| compound | symmetry | system | theory | remark | result |
|---|---|---|---|---|---|
| MgCu2SiS4 | Pmn21 | In substituting for Si, 1 in 4 | PBEsol+D3(BJ) | doubtful: it includes the strain energy of another functional's geometry | ΔE_sub 1.35 eV |
| rhombohedral Ti₂Ru₄PtAl₃ | R3m | (11-20)-oriented surface, 6.4 Å thick layer | HSE12 | doubtful: it includes the strain energy of another functional's geometry | surface energy σ 2.81 J m⁻² |
| orthorhombic LaCe₅CoSn₂ | Amm2 | - | AM05+SOC | doubtful: it includes the strain energy of another functional's geometry | enthalpy of mixing ΔH_mix from the P-62m end members La₆CoSn₂ and Ce₆CoSn₂ 15.48 meV per atom |
| PbCd3SSe3 | Pmm2 | - | HSE | - | calculated largest energy gap near the Fermi level 1.562 eV; calculated occupied-unoccupied gap 1.562 eV |
| trigonal InAlPSb | P3m1 | - | r²SCAN+SOC | - | electronic DOS in a window of about ±0.4 eV centered on the Fermi energy 0.068 states/eV per atom |
| orthorhombic SrS₃ | Aea2 | (010)-oriented surface, 16.1 Å thick layer | GGA-PBEsol | - | surface energy σ 0.29 J m⁻² |
| NbRh | - | slab cut parallel to the (101) plane, thickness of about 11 Å, with substitution of the outermost Nb by V | HSEsol | - | calculated VBM–CBM gap 0.00 eV |
| monoclinic Na₂TlFeO₄ | P2/m | hafnium on the thallium site (HfTl), substituted fraction x = 1/4 | r²SCAN0 | doubtful: the run may have ended in a false, metastable or unconverged electronic or spin state | calculated largest energy gap near the Fermi level 3.073 eV; calculated occupied-unoccupied gap 0.000 eV; total spin moment per cell 0.000 Bohr magnetons; largest local spin magnetic moment μ_spin 4.177 Bohr magnetons |